compound & symmetry & theory & remark & energy relative to the P3m1 structure [meV/atom] \\
\hline
Mg1 S1 & F-43m & DFT-LDA & doubtful: it includes the strain energy of another functional's geometry & 1.86 \\